formula & space group & case & functional & net spin on the atom (in its Voronoi cell) [electrons] & net s spin on the atom (in its PAW sphere) [electrons] & net p spin on the atom (in its PAW sphere) [electrons] & net d spin on the atom (in its PAW sphere) [electrons] \\
\hline
diamond cubic Si & Fd-3m & Ga on Si's site next to In on Si's site, charge -1, spin 1/2, about C3v symmetry, nucleus: Si with 4 Si at 2.34 to 2.36 Å, 6.19 Å from the atom with the most spin, mean of 3 alike & HSE06 & 0.024 & 0.002 & 0.008 & 0.001 \\